crystal & case & method & remark & result \\
\hline
substitutional S on an Si site at the coincidence interface between tetragonal MoSi₂(110) and N-terminated hexagonal wurtzite AlN(0001̄) & A = 0.71 nm² per solute, coincidence lattice of 4:9 surface meshes, azimuthal rotation 0.1°, AlN strained by -2.8% and -3.1% & r²SCAN & not checked against measurements; an idealized interface, with no sites tried inside the AlN & impurity segregation energy at the most favourable site with respect to a substitutional lattice site in bulk MoSi₂ (negative = exothermic) -1.28 eV \\
substitutional As on an Si site at the coincidence interface between tetragonal MoSi₂(110) and TiN(001) & solute on the most compressed Si site, one per 1.06 nm², 6:12 cell match, 1.7° rotation, TiN strain 2.7% and -3.8% & r²SCAN & not checked against measurements; an idealized interface, with no sites tried inside the TiN & energy change on moving the solute from a substitutional site in bulk MoSi₂ to the segregation site -0.05 eV \\
Si on the Mo site at the (112)[11̄0] symmetric tilt grain boundary in C11b MoSi₂ & antisite atoms at a planar density of 1 per 0.82 nm² & r²SCAN & not checked against measurements; the antisite atom relaxes over 1 Å off that site & impurity segregation energy at the most favourable site with respect to a substitutional lattice site in bulk MoSi₂ (negative = exothermic) -2.39 eV \\
Ti in place of Mo at the CSL interface of tetragonal MoSi₂(110) with body-centered cubic Ta(110) & substitutional solute on the most compressed Mo site, one solute atom per 1.06 nm² of interface, 3:7 surface-cell coincidence, in-plane rotation of 24.7°, in-plane strains of 1.4% and -3.1% in Ta & r²SCAN & not checked against measurements; an idealized interface, with no sites tried inside the Ta & energy change on moving the solute from a substitutional site in bulk MoSi₂ to the segregation site -0.09 eV \\